First-principles data

r²SCAN+rVV10//rev-vdW-DF2 predicts that the reaction Al(CH3CH(CH2)CH3)* + H* → Al* + CH3CH(CH3)CH3* on Al/Cu-terminated η2-CuAl(001) (axes b < c < a) (remark: the same calculation in rev-vdW-DF2 missed its lab check; a lower minimum lies just before the saddle) has an E_a relative to separately adsorbed reactants of 1.19 eV. rev-vdW-DF2 predicts that the surface step cod* + O* → cyclo[CCH2CH2CHCHCH2CH2CH]* + OH* on Ir(100) (cod: 1,5-cyclooctadiene) (remark: this method missed its lab check) has an E_a relative to separately adsorbed reactants of 0.75 eV.